Computed values

| compound | space group | theory | remark | alloy formation enthalpy from the R3 parent compounds Zn₃Al₂Te₆ and Cu₃Al₂Te₆ [meV per atom] |
|---|---|---|---|---|
| ZnCu₂Al₂Te₆ | P1 | DFT-LDA | doubtful: it includes the strain energy of another functional's geometry | 9.051 |
| Zn2CuAl2Te6 | P1 | DFT-LDA | doubtful: it includes the strain energy of another functional's geometry | 12.25 |